Compound; Space group; Case; Functional; Remark; Result
Ni3PtSeTe3; No. 156; -; DFT (PBEsol); doubtful; density of electronic states g(E) within roughly 0.2 eV on either side of the Fermi level 0.543 states/eV per atom
HgGeO3; R32; -2% biaxial strain in the (0001) plane; DFT (PBEsol); doubtful; density of electronic states g(E) within roughly 0.2 eV on either side of the Fermi level 0.034 states/eV per atom
IrCu6Al; No. 166; -1% biaxial strain in the (0001) plane; DFT (r2SCAN); -; "density of electronic states g(E) within roughly 0.2 eV on either side of the Fermi level 0.486 states/eV per atom; strain energy 2.992 meV atom⁻¹; average of the two in-plane principal stresses (tension taken as positive) -3.526 GPa"
TaW4N5; No. 166; at 8 GPa; DFT (PBEsol); -; density of electronic states g(E) within roughly 0.2 eV on either side of the Fermi level 0.636 states/eV per atom
ordered Sn0.4Ge0.6; No. 166; +1.6% biaxial strain in the (0001) plane; DFT (PBE); -; "density of electronic states g(E) within roughly 0.2 eV on either side of the Fermi level 0.084 states/eV per atom; strain energy 4.605 meV atom⁻¹; average of the two in-plane principal stresses (tension taken as positive) 1.650 GPa"
ZrTaCSi; No. 160; at 8 GPa; DFT (PBE); -; "density of electronic states g(E) within roughly 0.2 eV on either side of the Fermi level 0.622 states/eV per atom; ⟨v_F⟩ 4.194 10⁵ m/s"
Heusler Rh2CuSn; -; +1.2% biaxial strain in the (001) plane; WC; -; "density of electronic states g(E) within roughly 0.2 eV on either side of the Fermi level 0.400 states/eV per atom; ⟨v_F⟩ 5.047 10⁵ m/s"
Ti2Sn; No. 194; -; revTPSS; doubtful; density of electronic states g(E) within roughly 0.2 eV on either side of the Fermi level 0.558 states/eV per atom
MnPtNi6; No. 123; on the lattice of MnCoNi6; DFT (PBEsol); -; "density of electronic states g(E) within roughly 0.2 eV on either side of the Fermi level 1.565 states/eV per atom; spin polarization ratio near the Fermi energy -20.65 %; largest local spin magnetic moment μ_spin 2.846 μB"
ZrCrN2; No. 123; +0.75% biaxial strain in the (001) plane; DFT (LDA); -; "density of electronic states g(E) within roughly 0.2 eV on either side of the Fermi level 0.351 states/eV per atom; ⟨v_F⟩ 5.827 10⁵ m/s; spin polarization ratio near the Fermi energy 21.49 %; largest local spin magnetic moment μ_spin 2.859 μB; strain energy 2.301 meV atom⁻¹; average of the two in-plane principal stresses (tension taken as positive) 4.601 GPa"
Ta3WVC5; No. 44; +2% biaxial strain in the (001) plane, other dimensions held; DFT (PBEsol); -; "density of electronic states g(E) within roughly 0.2 eV on either side of the Fermi level 0.477 states/eV per atom; strain energy 20.37 meV atom⁻¹; average of the two in-plane principal stresses (tension taken as positive) 14.96 GPa"
Li2AuSb; No. 216; +2.4% uniaxial strain along [111]; DFT (PBEsol); -; "density of electronic states g(E) within roughly 0.2 eV on either side of the Fermi level 0.085 states/eV per atom; strain energy 3.244 meV atom⁻¹; uniaxial stress (tension positive) 2.585 GPa"